First-principles data

When an oxygen vacancy defect in rutile GeO2 (charge +1, spin 1/2, about C2v symmetry, nucleus: O with 3 Ge at 1.88 to 1.91 Å, 1.88 Å from the atom with the most spin, mean of 2 alike) is calculated with HSE06 (remark: this charge is never the stable one), the ¹⁷O A_iso is -24.7 MHz, the ¹⁷O axial hyperfine parameter b with A∥ = a + 2b is -3.72 MHz, the ¹⁷O quadrupolar coupling constant CQ is 8.37 MHz, the EFG asymmetry parameter η is 0.05, the Voronoi spin population of the atom is 0.024 electrons and the s contribution to the site's PAW-sphere spin magnetisation is 0.003 electrons. We ran PBEsol on HSE06 geometries on the complex formed by the hydrogen interstitial and an aluminum vacancy defect in corundum (Al2O3) (charge 0, spin 1, about C1 symmetry, nucleus: O with 3 Al at 1.87 to 1.99 Å, with the most spin) (remark: the ground state is unsure) and found that its ¹⁷O A_iso is -13.3 MHz, its ¹⁷O axial hyperfine parameter b with A∥ = a + 2b is -45.4 MHz, its ¹⁷O quadrupolar coupling constant CQ is -8.40 MHz and its Voronoi spin population of the atom is 0.591 electrons. When a phosphorus dopant on a hafnium site in monoclinic HfO2 (P21/c) (charge 0, spin 1/2, about C1 symmetry, nucleus: O with 3 Hf at 2.09 to 2.16 Å, 2.65 Å from the atom with the most spin) is calculated with PBEsol on HSE06 geometries (remark: this charge is never the stable one), the ¹⁷O A_iso is -12.9 MHz, the ¹⁷O axial hyperfine parameter b with A∥ = a + 2b is -6.85 MHz, the ¹⁷O quadrupolar coupling constant CQ is 0.74 MHz and the Voronoi spin population of the atom is 0.050 electrons. When an oxygen vacancy defect in C-type Y2O3 (charge -1, spin 1/2, about C1 symmetry, nucleus: O with 4 Y at 2.21 to 2.29 Å, 4.54 Å from the atom with the most spin) is calculated with r2SCAN on HSE06 geometries (remark: in a test radical the isotropic part was over 25% off the all-electron value), the ¹⁷O A_iso is -11.6 MHz and the ¹⁷O axial hyperfine parameter b with A∥ = a + 2b is -2.81 MHz. We ran PBEsol on HSE06 geometries on Mn on Zn's site in wurtzite ZnO (P63mc) (charge +1, spin 2, about Cs symmetry, nucleus: O with 1 Mn at 1.94 Å and 3 Zn at 2.00 to 2.02 Å, 1.94 Å from the atom with the most spin) and found that its ¹⁷O A_iso is -9.90 MHz, its ¹⁷O axial hyperfine parameter b with A∥ = a + 2b is 1.91 MHz, its ¹⁷O quadrupolar coupling constant CQ is -1.22 MHz and its Voronoi spin population of the atom is 0.094 electrons. When Ge on Hf's site in HfZrO4 (Pc) (polar orthorhombic phase, Hf and Zr in alternate (001) planes, charge -1, spin 1/2, about C1 symmetry, nucleus: O with 2 Zr at 2.12 to 2.19 Å, 1 Hf at 2.20 Å and 1 Ge at 2.31 Å, 2.31 Å from the atom with the most spin) is calculated with PBEsol on HSE06 geometries (remark: this charge is never the stable one), the ¹⁷O A_iso is -66.4 MHz, the ¹⁷O axial hyperfine parameter b with A∥ = a + 2b is -12.6 MHz, the ¹⁷O quadrupolar coupling constant CQ is 1.12 MHz and the Voronoi spin population of the atom is 0.093 electrons. When the complex formed by the hydrogen interstitial and a strontium vacancy defect in tetragonal SrTiO3 (I4/mcm) (charge 0, spin 1/2, about C1 symmetry, nucleus: O with 2 Ti at 1.88 to 1.98 Å and 3 Sr at 2.61 to 2.78 Å, 2.77 Å from the atom with the most spin) is calculated with r2SCAN on HSE06 geometries (remark: this charge is never the stable one; some of the distortion may be the host's own; in a test radical the isotropic part was over 25% off the all-electron value), the ¹⁷O A_iso is -7.34 MHz and the ¹⁷O axial hyperfine parameter b with A∥ = a + 2b is -7.54 MHz. We ran r2SCAN on HSE06 geometries on Sn on Zr's site in monoclinic ZrO2 (P21/c) (charge +1, spin 1/2, about C1 symmetry, nucleus: O with 2 Zr at 2.07 to 2.10 Å and 1 Sn at 2.11 Å, 2.71 Å from the atom with the most spin) (remark: in a test radical the isotropic part was over 25% off the all-electron value) and found that its ¹⁷O A_iso is -8.26 MHz and its ¹⁷O axial hyperfine parameter b with A∥ = a + 2b is -10.7 MHz. When the complex formed by a nitrogen dopant on an oxygen site and a germanium dopant on an indium site in bixbyite In2O3 (charge +3, spin 1/2, on the In site with 6 O at a mean 2.19 Å, about C1 symmetry, nucleus: O with 1 N at 1.35 Å and 2 In at 2.30 to 2.33 Å, 1.35 Å from the atom with the most spin) is calculated with PBEsol on HSE06 geometries, the ¹⁷O A_iso is -11.8 MHz, the ¹⁷O axial hyperfine parameter b with A∥ = a + 2b is -39.6 MHz, the ¹⁷O quadrupolar coupling constant CQ is -10.5 MHz and the Voronoi spin population of the atom is 0.235 electrons. We ran DD-PBE0 on HSE06 geometries on Cu on Si's site in α-quartz SiO2 (P3221) (charge -1, spin 1, about C2 symmetry, nucleus: O with 1 Si at 1.58 Å and 1 Cu at 1.81 Å, 1.81 Å from the atom with the most spin, mean of 2 alike) and found that its ¹⁷O A_iso is -18.6 MHz, its ¹⁷O axial hyperfine parameter b with A∥ = a + 2b is -9.19 MHz, its ¹⁷O quadrupolar coupling constant CQ is -3.91 MHz and its Voronoi spin population of the atom is 0.130 electrons. When a nitrogen dopant on an oxygen site in β-Ga2O3 (C2/m) (charge 0, spin 1/2, on the O site with 3 Ga at a mean 1.87 Å, about Cs symmetry, nucleus: O with 3 Ga at 1.84 to 1.95 Å, 2.95 Å from the atom with the most spin) is calculated with HSE06, the ¹⁷O A_iso is -4.57 MHz, the ¹⁷O axial hyperfine parameter b with A∥ = a + 2b is -4.26 MHz, the ¹⁷O quadrupolar coupling constant CQ is 6.27 MHz, the EFG asymmetry parameter η is 0.05, the Voronoi spin population of the atom is 0.023 electrons and the s contribution to the site's PAW-sphere spin magnetisation is 0.001 electrons. When a nitrogen dopant on an oxygen site in zircon-type HfSiO4 (charge +2, spin 1/2, about C1 symmetry, nucleus: O with 1 Si at 1.60 Å and 2 Hf at 2.14 to 2.31 Å, 2.8 Å from the atom with the most spin) is calculated with r2SCAN on HSE06 geometries (remark: a lower, rearranged state exists; in a test radical the isotropic part was over 25% off the all-electron value), the ¹⁷O A_iso is -4.90 MHz and the ¹⁷O axial hyperfine parameter b with A∥ = a + 2b is -5.57 MHz. When the nitrogen interstitial in InGaZnO4 (P2/m) (Ga and Zn ordered in rows, charge +1, spin 1, about Cs symmetry, nucleus: O with 1 N at 1.24 Å, 1 Ga at 2.11 Å and 1 In at 2.31 Å, 1.24 Å from the atom with the most spin) is calculated with DD-PBE0 on HSE06 geometries (remark: this charge is never the stable one), the ¹⁷O A_iso is -23.5 MHz, the ¹⁷O axial hyperfine parameter b with A∥ = a + 2b is 25.5 MHz, the ¹⁷O quadrupolar coupling constant CQ is -6.73 MHz and the Voronoi spin population of the atom is 0.548 electrons. When the complex formed by an oxygen vacancy defect and a carbon dopant on a nitrogen site in sinoite (Si2N2O) (charge 0, spin 1/2, about C1 symmetry, nucleus: O with 2 Si at 1.63 Å, 2.89 Å from the atom with the most spin) is calculated with r2SCAN on HSE06 geometries (remark: in a test radical the isotropic part was over 25% off the all-electron value), the ¹⁷O A_iso is -6.56 MHz and the ¹⁷O axial hyperfine parameter b with A∥ = a + 2b is -2.90 MHz. We ran HSE06 on a vacancy of La in hexagonal La2O3 (P-3m1) (charge 0, spin 1/2, about C1 symmetry, nucleus: O with 1 O at 1.33 Å and 2 La at 2.63 to 2.84 Å, part of the defect and with the most spin) (remark: a lower, rearranged state exists; the state is in doubt) and found that its ¹⁷O A_iso is -42.8 MHz, its ¹⁷O axial hyperfine parameter b with A∥ = a + 2b is -97.8 MHz, its ¹⁷O quadrupolar coupling constant CQ is 17.0 MHz, its EFG asymmetry parameter η is 0.67, its Voronoi spin population of the atom is 0.570 electrons and its s contribution to the site's PAW-sphere spin magnetisation is 0.009 electrons. When the complex formed by the oxygen interstitial and the oxygen interstitial in β-Si3N4 (charge -1, spin 1/2, about C1 symmetry, nucleus: O with 2 Si at 1.59 to 1.79 Å, part of the defect, 2.64 Å from the atom with the most spin) is calculated with HSE06, the ¹⁷O A_iso is 0.75 MHz, the ¹⁷O axial hyperfine parameter b with A∥ = a + 2b is 0.21 MHz, the ¹⁷O quadrupolar coupling constant CQ is 4.43 MHz, the EFG asymmetry parameter η is 0.51, the Voronoi spin population of the atom is -0.004 electrons and the spin-up minus spin-down p occupation in the atom's PAW sphere is -0.003 electrons.